HfIr₂NiSi₄ [Pm], (010) in-plane biaxial strain of -1.6% | PBE | lattice constant a 4.927 Å | b 3.821 Å | lattice constant c 6.269 Å | mass density 10.48 g cm⁻³ | average distance from each atom to its closest neighbor 2.379 Å | minimum first-shell coordination distance d_min of Hf 2.589 Å
Pt₃Cd₄ [C2/m], at the lattice parameters of Ni₃Cd₄ | r2SCAN | total density of states (TDOS) at E_F 0.336 states/eV per atom
HfZrTi₂O₈ [Amm2] | PBEsol | formation energy per atom -3.3 eV/atom
Li₃Cl₂F [I4/mmm] | PBEsol (remark: without LO-TO splitting) | maximum zone-center phonon frequency (no LO-TO splitting) 526 cm^-1
Si₄GeC₂Sn [Pm], (100) in-plane biaxial strain of +4.5% | SevenNet-0 (machine-learned potential) | elastic strain energy 26.76 meV atom⁻¹ | average in-plane stress (tensile positive) 5.541 GPa
Fe4CoPt5 [P4/mmm], -1.5% uniaxial strain along [100] | EAM (force field) | elastic strain energy 1.498 meV atom⁻¹ | stress along the uniaxial loading direction (positive for tension) -2.527 GPa
SnSe, sheet | WC (remark: doubtful) | average in-plane Young's modulus of the sheet 50.79 N/m
ordered AlP₀.₅Sb₀.₅ [R3m], under an applied pressure of 6 GPa | PET-OMat-S (machine-learned potential) (remark: without LO-TO splitting) | maximum zone-center phonon frequency (no LO-TO splitting) 445 cm^-1
Hf2RuNi [Immm] | LDA | DOS near E_F (about ±0.4 eV) 0.772 states/eV per atom
Rb₂ThF₆ [P-62m] | r2SCAN | computed lowest direct bandgap 7.202 eV
Mg2CdHg3O6 [R3], +1% biaxial strain in the (0001) plane | CHGNet 0.3.0 (machine-learned potential) | elastic strain energy 1.062 meV atom⁻¹ | average in-plane stress (tensile positive) 1.055 GPa
Ruddlesden-Popper Ba2SnO4 [I4/mmm], +3% biaxial strain in the (001) plane, other dimensions held | PBEsol | lowest zone-center optical phonon frequency (negative if imaginary) 73.67 cm^-1
YInS₂Cl₂, two-dimensional structure | RPBE (remark: doubtful) | ionization energy 7.1 eV
IrNi₇Si₈ [Cm] | PBEsol | lattice constant a 10.36 Å | b 6.653 Å | lattice constant c 5.649 Å | mass density 7.063 g cm⁻³ | average distance from each atom to its closest neighbor 2.284 Å | conventional unit cell angle β 90.10 degrees
antiperovskite La3InO [Pm-3m] | MACE-MPA-0 (machine-learned potential) | longitudinal sound velocity v_l (polycrystalline) 4.109 km s⁻¹ | S-wave velocity of the polycrystalline material 2.305 km s⁻¹ | θ_D^el 257.9 K
GeSi2N4 [Pm], -2.4% biaxial strain in the (100) plane | PBE+D3(BJ) | effective mass of electrons 0.49 m₀